Compound; Space group; Case; Functional; r2SCAN energy change on adsorption of H₂ without dissociation [eV]
rhombohedral Ca₃IrO₆; R-3; (01-12) slab; r2SCAN; -0.22
monoclinic AgMg₂InSe₄; Cm; (010) slab; r2SCAN; -0.14
zinc-blende ZnS; -; (110) slab; r2SCAN; -0.07
SrMg6Si2; P4/mmm; (112) surface; r2SCAN; -0.10
orthorhombic TlHo₃Te₂; Immm; (103) slab; r2SCAN; -0.28
ferroelectric LiNbO3; R3c; (11-20) surface; r2SCAN; -0.14
orthorhombic ZrNiGe; Pnma; (210) slab; r2SCAN; -0.33
MgAl2SiN4; Pmn21; (010) surface; r2SCAN; -0.19
tetragonal La₅InSe₄; I4/m; (310) slab; r2SCAN; -0.18
Mg3Ni2Ga; Fd-3m; (110) surface; r2SCAN; -0.47
orthorhombic LaV₃O₉; C222₁; (100) slab; r2SCAN; -0.14
Cu2Cr3TaS8; R-3m; (01-12) surface; r2SCAN; -0.15
rhombohedral ErBiO₃; R3c; (11-20) slab; r2SCAN; -0.20
tetragonal CaTmIn₆; P4/mmm; (001) slab; r2SCAN; -0.09
orthorhombic Ti₃SiN; Cmcm; (130) slab; r2SCAN; -0.54
LaCoGeN; P4/nmm; (001) surface; r2SCAN; -0.11
trigonal NaMg₃Ga₈; P3m1; (0001) slab; r2SCAN; -0.05
rhombohedral La₂PS; R-3m; (10-14) slab; r2SCAN; -0.12
monoclinic BaIrO₃ (barium iridate); C2/c; (010) slab; r2SCAN; -0.07
trigonal Ti₆ON; P-31c; (11-22) slab; r2SCAN; -0.36
monoclinic Hf₂Ta₂C₃; C2/m; (31-1) slab; r2SCAN; -0.26
tetragonal CdIn₂GeAs₄; I-42m; (102) slab; r2SCAN; -0.05
rock-salt hafnium nitride; Fm-3m; (100) slab; r2SCAN; -0.14
cubic Nd₃Se₄; I-43d; (211) slab; r2SCAN; -0.16